[CAM-B3LYP] monoclinic Mg₂Ac₄Ni₂O₁₁N (space group Pm), distant pair: computed largest energy gap near the Fermi level = 4.700 eV, computed HOMO-LUMO gap = 4.700 eV, net spin magnetic moment per cell = 2 Bohr magnetons, largest local magnetic moment (spin contribution) = 0.714 Bohr magnetons